Calculated properties

* NH2N(ads) → NHN(ads) + H(ads) on the Mo(110) surface: optB88-vdW//rev-vdW-DF2 (remark: the same calculation in rev-vdW-DF2 missed its lab check) E_TS − E_IS, with the adsorbed reactant as initial state 1.12 eV
* SiCl2CH2CHCH2* dissociation to CH2CHCH2* + SiCl2* on CoSi2(111)-Si: RPBE//rev-vdW-DF2 E_TS − E_IS, with the adsorbed reactant as initial state 0.42 eV